DFT results

At the transition-state theory on r²SCAN+rVV10 level, the reaction O-[C4H12NSi]* + Hf(NMe2)4 → O-Hf(NMe2)3* + [C4H12NSi]NMe2 (Hf(NMe2)4 = tetrakis(dimethylamido)hafnium) at a full inhibitor layer of bis(dimethylamino)dimethylsilane (bound by SiMe2(NMe2)2 + H* → SiC4H12N* + C2H7N; 2.1 per nm²), less one molecule per cell, on amorphous SiO<sub>2</sub> with 4.1 OH per 100 Å² of surface (at a gas pressure of 10 Pa, in a 1.45 nm² simulation cell) (remark: not checked against measurements; one patch of a glass that a learned potential made; the reference layer relaxed to a lower form; the slab has a lower form; with estimated vibrations) shows a log10 of the prefactor of the reaction from the adsorbed state in s⁻¹ at 250 °C of 9.9 and a log10(k/s⁻¹) from the adsorbed state at 250 °C of -4.4. According to r²SCAN on r²SCAN+rVV10 geometries, an O atom (bonded to H and C, and to Zn of the surface; donating an H bond to O) of intact adsorbed MeOH on clean amorphous InGaZnO<sub>4</sub> (surface coverage 0.86 nm⁻²) (remark: one small patch, and a learned potential made the glass) has a Bader charge on O in the ground state of -1.23 e, a Bader charge of O with the core hole (hole charge included) of -0.74 e and an adsorbate Bader electron gain in the core-hole state (overstates charge transfer) of 0.22.